Computed values

When a free-standing HfO₂ slab (parent phase: tetragonal P42/nmc, orientation: (001), cation layers: 6) (indexing cell 3.6 Å × 3.6 Å × 5.2 Å, H₂O uptake of 3 per 25 Å² per side) is calculated with r²SCAN+rVV10 (remark: this method missed its lab check; the film left that phase as it relaxed, and what it became depends on the search), the energy of adsorption on the initially bare film, per H₂O (negative when energetically favoured) is -1.349 eV.
When a Pca2_1 Hf₀.₅Zr₀.₅O₂ (001) slab in vacuum (6 cation layers) (polar axis along c, alternating Hf and Zr planes, 1 NH₂⁻ adsorbed on the positive surface and 1 H⁺ on the negative surface per 26 Å² cell) is calculated with HSE06 on r²SCAN+rVV10 geometries (remark: not checked against measurements; rough, as the bare film leaves this phase), the reaction energy ΔE per +/− charge pair deposited on the surfaces of the adsorbate-free slab, with NH₃ as reactant (negative if downhill) is -0.151 eV.
When a free-standing (011) film of 4 cation layers cut from polar orthorhombic (Pca21) ZrO2 (polar axis c, with 3 H2O taken up on each face and 1 × (H⁺ taken off on the positive face and H⁺ added on the negative face) per 38 Å² cell) is calculated with r²SCAN on r²SCAN+rVV10 geometries (remark: not checked against measurements; rough, as the bare film leaves this phase), the H₂O adsorption energy per cell relative to the bare film (negative = favorable) is -6.368 eV.